Calculated properties

tetragonal CaY4Se5 (I4/m) was studied in r2SCAN, where its n(Y 4d) per atom summed over filled states equals 2.2, its n(Se 4p) per atom summed over filled states equals 4.7 and its occupied Se 4p band centre relative to EF equals -5.17 eV. Within r2SCAN+rVV10, monoclinic RaGa2I8 (C2/m) is found to have a n(Ga 4s) per atom summed over filled states of 1.1, a VBM-referenced center of mass of the occupied Ga 4s partial DOS of -6.83 eV, a n(Ga 4p) per atom summed over filled states of 1.8, a n(I 5p) per atom summed over filled states of 5.3 and a VBM-referenced center of mass of the occupied I 5p partial DOS of -1.32 eV. tetragonal YPd8Ga4 (I4/mmm) was studied in r2SCAN, where its n(Y 4d) per atom summed over filled states equals 1.8, its occupied Y 4d band centre relative to EF equals -3.05 eV, its n(Pd 4d) per atom summed over filled states equals 9.3, its occupied Pd 4d band centre relative to EF equals -3.16 eV, its n(Ga 4s) per atom summed over filled states equals 1.0 and its occupied Ga 4s band centre relative to EF equals -7.54 eV. YRh4ZnIn2 (P4/mmm) was studied in r2SCAN, where its n(Y 4d) per atom summed over filled states equals 2.1, its occupied Y 4d band centre relative to EF equals -2.95 eV, its n(Rh 4d) per atom summed over filled states equals 8.5, its occupied Rh 4d band centre relative to EF equals -2.23 eV, its n(Zn 3d) per atom summed over filled states equals 10 and its occupied Zn 3d band centre relative to EF equals -7.01 eV. Y2AgGa3 (Cm) was studied in r2SCAN, where its n(Y 4d) per atom summed over filled states equals 2.1, its occupied Y 4d band centre relative to EF equals -2.23 eV, its n(Ag 4d) per atom summed over filled states equals 9.7, its occupied Ag 4d band centre relative to EF equals -5.44 eV, its n(Ga 4s) per atom summed over filled states equals 1.1 and its occupied Ga 4s band centre relative to EF equals -6.84 eV. monoclinic K2GeTe4 (P21/c) was studied in r2SCAN+rVV10, where its n(K 3p) per atom summed over filled states equals 6.0, its VBM-referenced center of mass of the occupied K 3p partial DOS equals -13.69 eV, its n(Ge 4s) per atom summed over filled states equals 1.4, its VBM-referenced center of mass of the occupied Ge 4s partial DOS equals -9.00 eV, its n(Ge 4p) per atom summed over filled states equals 2.5 and its n(Te 5s) per atom summed over filled states equals 1.8. Within r2SCAN, BaCaHfSnO6 (F-43m) is found to have a n(Sn 5p) per atom summed over filled states of 0.9, a VBM-referenced center of mass of the occupied Sn 5p partial DOS of -3.84 eV, a n(O 2p) per atom summed over filled states of 5.1 and a VBM-referenced center of mass of the occupied O 2p partial DOS of -1.85 eV. orthorhombic SrGaZr2N4 (Cmcm) was studied in r2SCAN, where its n(Ga 4s) per atom summed over filled states equals 0.6, its occupied Ga 4s band centre relative to EF equals -9.38 eV, its n(Ga 4p) per atom summed over filled states equals 1.0, its occupied Ga 4p band centre relative to EF equals -6.00 eV, its n(Zr 4d) per atom summed over filled states equals 2.3 and its occupied Zr 4d band centre relative to EF equals -4.62 eV.